| Formula | Symmetry | System | Theory | Remark | Result |
|---|---|---|---|---|---|
| HgCd4S2Se3 | R3m | - | PET-OMat-S (machine-learned potential) | - | softest optical mode frequency at q = 0 (negative if unstable) 21.35 cm^-1; average κL at 300 K 2.285 W m⁻¹ K⁻¹; κ_lat ⊥ c at 300 K 2.498 W m⁻¹ K⁻¹; average lattice thermal conductivity of the isotopically pure crystal at 300 K 2.310 W m⁻¹ K⁻¹ |
| tetragonal CaMgZn2In | No. 119 | - | DFT (PBEsol) | without LO-TO splitting | maximum zone-center phonon frequency (no LO-TO splitting) 237 cm^-1 |
| Ba2LuFeO6 | Fm-3m | - | r2SCAN-L | not the ground state | net magnetization 0.3 μB/atom |
| Ta4WTi | P4/mmm | - | DFT (PBEsol) | - | (ρλ)_ab 4.610 10⁻¹⁶ Ω m²; ρλ product along [001] 7.299 10⁻¹⁶ Ω m²; ν (Hill average) 0.381; isotropic aggregate VP 4.179 km/s; aggregate shear-wave velocity VS 1.835 km/s; ΘD (elastic) 239.7 K |
| monoclinic In4PN3 | No. 8 | - | DFT (PBEsol) | - | average volume per atom 18 Å³/atom |
| orthorhombic ordered BaSi0.5Ge0.5 | No. 38 | - | MACE-MPA-0 (machine-learned potential) | - | softest optical mode frequency at q = 0 (negative if unstable) 65.57 cm^-1 |
| Hf2Pb | Cmcm | on the lattice of Ti2Pb | LAK | - | DOS near EF (about ±0.2 eV) 0.646 states/eV per atom |
| Zn2TiGeO6 | R3 | - | SevenNet-l3i5 (machine-learned potential) | - | arithmetic mean of the Voigt and Reuss shear moduli 77.96 GPa; modulus of elasticity (Hill average) 204.1 GPa; largest normal-mode wavenumber at the simulation cell's Brillouin-zone center 712.7 cm^-1; alloy formation enthalpy from the R3c parent compounds ZnTiO3 and ZnGeO3 -6.464 meV per atom; ν (Hill average) 0.309; isotropic aggregate VP 7.086 km/s |
| orthorhombic Mg3SSeTe | No. 44 | - | PET-OMat-S (machine-learned potential) | without LO-TO splitting | maximum zone-center phonon frequency (no LO-TO splitting) 322 cm^-1 |
| cubic NiGaSn | No. 216 | - | N12 | - | softest optical mode frequency at q = 0 (negative if unstable) 156.7 cm^-1 |
| orthorhombic ordered Hf0.5Zr0.5TaN | No. 74 | - | r2SCAN+SOC | - | average volume per atom 14 Å³/atom |
| tetragonal MnCo2Ga3 | No. 123 | - | PET-OMat-S (machine-learned potential) | - | E_f -0.2 eV per atom |